{"compound": "a-Si3N4 with 4.3 NH2/nm² and 4.3 NH/nm²", "system": "reaction N-H* + PH2(tBu) → N-PH2* + isobutane (PH2(tBu) = (tert-butyl)phosphine), at a gas pressure of 10 Pa, in a 1.16 nm² simulation cell", "method": "transition-state theory on rev-vdW-DF2//r2SCAN+rVV10", "remark": "this method missed its lab check on sticking probabilities; its edge-sharing tetrahedra may be unusually reactive; one patch of a glass that a learned potential made; the slab has a lower form; with estimated vibrations", "log10 of the rate constant from the adsorbed state in s⁻¹ at 250 °C": -13.8}
{"compound": "a-Al2O3 with an OH site density of 7.2 sites/nm²", "system": "reaction EtSH → SEt* + H* (by S-H scission; EtSH = ethanethiol), at a gas pressure of 10 Pa, in a 1.11 nm² simulation cell", "method": "transition-state theory on ωB97M-V//r2SCAN+rVV10", "remark": "r2SCAN+rVV10 missed its lab check on sticking probabilities; one patch of a glass that a learned potential made; the slab has a lower form; with estimated vibrations", "log10 of the rate constant from the adsorbed state in s⁻¹ at 250 °C": 5.1}
{"compound": "a-SiO2 with an OH site density of 4.1 sites/nm²", "system": "reaction CF3COOH → O2CCF3* + H* (opening one of the surface's Si-O bonds), at a gas pressure of 10 Pa, in a 1.45 nm² simulation cell", "method": "transition-state theory on ωB97M-V//r2SCAN+rVV10", "remark": "r2SCAN+rVV10 missed its lab check on sticking probabilities; a lower path may exist; one patch of a glass that a learned potential made; the slab has a lower form; with estimated vibrations", "log10 of the rate constant from the adsorbed state in s⁻¹ at 250 °C": -2.7}
{"compound": "a-HfO2 with an OH site density of 6.7 sites/nm²", "system": "reaction O-[C3H9Si]* + Hf(NMe2)4 → O-Hf(NMe2)3* + [C3H9Si]NMe2 (Hf(NMe2)4 = tetrakis(dimethylamido)hafnium) at a full inhibitor layer of chlorotrimethylsilane (bound by SiMe3Cl + H* → SiC3H9* + HCl; 2.5 per nm²), less one molecule per cell,, at a gas pressure of 10 Pa, in a 1.19 nm² simulation cell", "method": "transition-state theory on rev-vdW-DF2//r2SCAN+rVV10", "remark": "not checked against measurements; from a constrained structure, not a true saddle; one patch of a glass that a learned potential made; other bonds change too; with estimated vibrations", "log10 of the rate constant from the adsorbed state in s⁻¹ at 250 °C": -2.4}